crystal, symmetry, system, theory, remark, result
the gas-phase dissociative electron attachment e⁻ + HOI → IO + H⁻, -, -, ωB97M-V//ωB97X-D3(BJ), not checked against measurements, thermochemical threshold energy at 0 K 3.40 eV
orthorhombic O2Zr, Pca2_1, point defect Be_Zr, r2SCAN with HSE06 band edges, -, zero phonon line (electron capture at charge 0) 3.57 eV; relaxation energy (electron capture at charge 0) 3.39 eV; mean phonon energy (electron capture at charge 0) 26 meV; lower bound on the Huang Rhys factor (electron capture at charge 0) 130.7; classical barrier to nonradiative capture (electron capture at charge 0) 0.00 eV
Sc(Hf) substitutional point defect at the 180° domain wall with (100) wall plane in FE orthorhombic Pca2_1 HfO2, -, "with the tetragonal pattern reversed and the polar layers in register, charge -1, defect at (0, 0, 0) of the non-polar parent's cell, one defect per 51 Å² of wall, wall moving with oxygen crossing the cation plane", r2SCAN on r2SCAN+rVV10 geometries, not checked against measurements, barrier for the same area of wall without the defect 0.090 eV
bare Cu(111) surface, -, "O atom (bonded to 3 Cu of the surface) of reacted HO2 (split into OH (on Cu) and O (on Cu)), surface coverage 1.14 nm⁻²", RPBE ΔSCF on r2SCAN+rVV10 geometries, other products may be lower, "core-level O 1s binding energy (from the Fermi level, calibrated to one measured line) 528.79 eV"
cadmoselite (CdSe), -, point defect Ti_i, hybrid DFT (HSE06), "a lower state may be missing; spin-orbit coupling matters here, and is left out; less sure for a partly filled d or f shell; a charge may not be stable; this method missed its lab check", transition level above valence band (+3/+2) 0.25 eV; transition level below conduction band (+3/+2) 1.33 eV
conversion of adsorbed Al(CH3)2 and adsorbed TiF4 into adsorbed Al(CH3)2F and adsorbed TiF3 on Al-terminated Al3Ti(110), -, -, RPBE//rev-vdW-DF2, the saddle has no imaginary mode on a rigid slab, activation barrier from the separately adsorbed reactants 0.64 eV
amorphous oxide with a metal composition of In:Ga:Zn = 1:3:6, -, "O atom (bonded to 1 Ga and 3 Zn; 2.38 Å from the defect) at an O vacancy (charge +2; the missing O was bonded to 1 Ga and 3 Zn; nearest metals Zn at 2.1 Å, Zn at 2.4 Å, Ga at 2.5 Å, Ga at 2.9 Å and Zn at 3.2 Å)", LAK on r2SCAN geometries, such values missed their lab check; a learned potential made the glass; the structure isn't a minimum in HSE06; includes a lasting rearrangement of the glass, quadrupole coupling C_Q of ¹⁷O 2.06 MHz
C dangling bond back-bonded to three Si atoms near the Al2O3/4H-SiC(0001) interface, -, "1.0 Å into the 4H-SiC from interface 2, the C face, (000-1), of 4H-SiC against Al2O3, total charge 0, reaction: among the atoms of C• + H2, a step that breaks C-H and Al-H and forms C-H, Al-H and Al-H", HISS, "one path at one site in one model; a more direct path may be much lower; the dangling bond's spin starts on another atom; an end point may not be fully relaxed; more than one step, with one saddle converged; the same calculation in HSE06 missed its lab check", reverse barrier 0.72 eV
"amorphous Si3N4, surface groups: 4.3 NH2/nm² + 4.3 NH/nm²", -, "reaction N-H* + HfCp2Me2 → N-Hf(C5H5)2Me* + CH4 (HfCp2Me2 = bis(cyclopentadienyl)dimethylhafnium) at a full inhibitor layer of acetylacetone (enol) (bound by Hacac + NH2* → C5H7O2* + NH3; 3.4 per nm²), 1.16 nm² of surface per supercell", rev-vdW-DF2//r2SCAN+rVV10, "not checked against measurements; from a constrained structure, not a true saddle; its edge-sharing tetrahedra may be unusually reactive; one patch of a glass that a learned potential made; the slab has a lower form", "transition-state energy (relative to the separated reactants) 7.51 eV; activation barrier (from the adsorbed state) 8.18 eV; shift of the transition-state energy by the inhibitor (inhibited less uninhibited surface, each at its best site) 7.34 eV"
"EtSH adsorbed on bare TiN(111), ending in Ti", -, "coverage 1.08 per nm², reacted: split into C2H2 (on Ti), S (on Ti) and 4 × H (on Ti), 3 C-H, 1 S-C and 1 S-H bonds opened", rev-vdW-DF2, the same calculation in r2SCAN+rVV10 missed its lab check; other products may be lower, reactive adsorption energy from the gas (negative if exothermic) -10.19 eV
the gas-phase dissociative electron attachment e⁻ + Sc(NCO)3 → Sc(NCO)2 + NCO⁻, -, -, PBE0-D3(BJ)//ωB97X-D3(BJ), not checked against measurements, thermochemical threshold energy at 0 K 1.80 eV
"InGaZnO4 (amorphous, low density, 5.53 g/cm³)", -, "H atom (neighbours Ga at 1.74 Å (which has 4 O), Zn at 1.83 Å (3 O), Zn at 2.14 Å (4 O); nearest O at 2.58 and 2.63 Å) at interstitial H (charge -1; as H on metal; nearest metals Ga at 1.7 Å, Zn at 1.8 Å, Zn at 2.1 Å, Zn at 3.3 Å and Ga at 3.7 Å)", LAK on r2SCAN geometries, "such values missed their lab check, which had only other elements; a learned potential made the glass; usually not the lowest form at this charge; includes a lasting rearrangement of the glass", quadrupole coupling C_Q of ²H 0.051 MHz; field-gradient asymmetry η 0.40
amorphous oxide with a metal composition of In:Ga:Zn = 4:2:3, -, "O vacancy (charge +1; the missing O was bonded to 1 In, 1 Ga and 1 Zn; nearest metals In at 1.5 Å, Zn at 2.1 Å, Zn at 2.8 Å, Ga at 3.2 Å and Ga at 3.4 Å)", LAK on r2SCAN geometries, not checked against measurements; a learned potential made the glass; this form is never the stable one in HSE06, "standard deviation of the whole ESR pattern from In, Ga and H hyperfine splittings 578.9 mT; standard deviation of the whole ESR pattern from In, Ga and H hyperfine splittings (without the nucleus that adds most) 15.3 mT; participation ratio of the spin (as a share of a cell of about 170 atoms) 0.037"
gaseous MoH2Cl3⁻, -, "triplet, anion of: trichlorodihydridomolybdenum", ωB97M-V//ωB97X-D3(BJ), "the singlet is spin-contaminated, so the true gap may differ much", electronic energy of the singlet relative to the triplet 0.26 eV
"the aqueous conversion of [MoCl2(OH)4]²⁻ (octahedral, triplet) to [MoOCl2(OH)2]²⁻ (trigonal bipyramidal, singlet)", -, balanced by liquid water, r2SCAN-D4/SMD//B3LYP-D4 with no outer waters, not checked against measurements, standard Gibbs energy change at 25 °C 36.3 kJ/mol
adlayer of Me-amd on Si-terminated MnP-type RhSi(011) (axes b < a < c), -, "1.58 nm² cell, Me-amd: N,N'-dimethylacetamidinate", rev-vdW-DF2, -, work function (4.4 per nm²) 3.63 eV; mean Bader charge per adsorbate (4.4 per nm²) -0.76 e
short-circuited SrRuO3/PbTiO3/SrRuO3 (001) capacitor with a tetragonal P4mm film and RuO2-terminated electrodes, -, "single-domain PbO-terminated slab at -3% biaxial misfit strain, 17 cation layers thick, cubic perovskite SrRuO3 constrained to the slab's in-plane lattice, abrupt contacts", PBEsol with a finer k-mesh on r2SCAN+rVV10 geometries, "the same calculation in r2SCAN+rVV10 missed its lab check; sensitive to spin; carriers spilled into the film in r2SCAN+rVV10, so barriers and fields reflect a pinned band edge, not the interface; includes any change in the interface's bonding", change in the electron barrier on polarization switching (pointing away from the electrode minus toward it) 1.60 eV
orthorhombic Ca3Ga5, Cmcm, "relaxed using the r2SCAN functional, a the shortest axis and c the longest", PBEsol + Boltzmann transport with a constant mean free path, not checked against measurements, "transverse orbital magnetoresistance Δρ/ρ (averaged over three axes, with field times mean free path at 100 T nm) 2.3 %; transverse orbital magnetoresistance Δρ/ρ (averaged over three axes, with field times mean free path at 1000 T nm) 60 %; longitudinal orbital magnetoresistance Δρ/ρ (averaged over three axes, with field times mean free path at 100 T nm) 0.74 %; longitudinal orbital magnetoresistance Δρ/ρ (averaged over three axes, with field times mean free path at 1000 T nm) 12 %"
aqueous cleavage of the Ge-O bond of Ge(OH)3-OSi(OH)3 (a cluster model of SiGe's oxide) by H2O2 (keeping its O-O bond), -, "plus 3 explicit H2O, etchant conc. 1 M, proceeding associatively", ωB97M-V/SMD//B3LYP-D4, this method missed its lab check; the change with temperature is unreliable, "Gibbs energy barrier at 80 °C (largest rise from the reactants or any minimum reached first) 63.3 kJ/mol; log10 of the Eyring rate per bond in s⁻¹ (80 °C, 1 mol/L of etchant) 3.5"
S substituting for one Al atom at a depth of 2.7 Å in Al-terminated γ-TiAl(110), -, Miller indices refer to the four-atom cell, BEEF-vdW on rescaled rev-vdW-DF2 geometries, the same calculation in rev-vdW-DF2 missed its lab check on pure metals, "substitution energy (S taken from gaseous H2S minus H2, Al returned to solid Al) 0.63 eV; segregation energy (from the like site 5.5 Å deep, negative if this site is favored) 0.10 eV"
interfacial hydrogen interstitial in coincidence-matched Al3Sc(111)/Ru(0001), -, "solute coverage 1 atom per 0.87 nm², 3:13 coincidence cell, 16.1° rotation, Ru strained 2.7% and 2.7%", RPBE, "the same calculation in r2SCAN missed its lab check; an idealized interface, with no sites tried inside the Ru; the conductor would break within itself first", Rice-Wang change in the work of separation per solute atom (negative if embrittling) (solute on the Al3Sc fracture surface) -0.53 eV
amorphous SiO2 capped with amorphous HfO2, -, Si atom (bonded to 3 O at 1.66 to 1.70 Å and 1 Hf at 2.86 Å; 1.4 Å from the defect's centre; 0.9 Å into the amorphous SiO2 from the interface) at an O vacancy (charge 0; 0.3 Å into the amorphous HfO2 from the interface) in a stack, HSE06 ΔSCF, atoms' shifts narrowly missed their lab check; one small model of the interface; the frozen core made Si's shifts 12% too large in test molecules, core-level Si 2p binding-energy shift (relative to the mean line inside the amorphous SiO2 without the defect) -1.67 eV
α-cristobalite SiO2(101) surface with 4.9 single silanol groups per nm², -, "N atom (in a molecule with no bond to the surface; bonded to H, N and C; donating an H bond to O) of intact adsorbed benzotriazole, surface coverage 0.61 nm⁻²", r2SCAN ΔSCF on r2SCAN+rVV10 geometries, not checked against measurements, "core-level N 1s binding-energy shift (relative to N bonded to H, C and N in gaseous benzotriazole) -0.19 eV; initial-state part of the N 1s shift (relative to N bonded to H, C and N in gaseous benzotriazole) 0.58 eV; final-state (screening) part of the N 1s shift (relative to N bonded to H, C and N in gaseous benzotriazole) -0.77 eV"
gas-phase protolysis TiCpCl3 + CH3OH → Ti(CH3O)CpCl2 + HCl, -, -, ωB97M-V//ωB97X-D3(BJ), -, Eckart tunneling factor at the highest transition state (100 °C) 1.1; Eckart tunneling factor at the highest transition state (200 °C) 1; Eckart tunneling factor at the highest transition state (300 °C) 1; Eckart tunneling factor at the highest transition state (400 °C) 1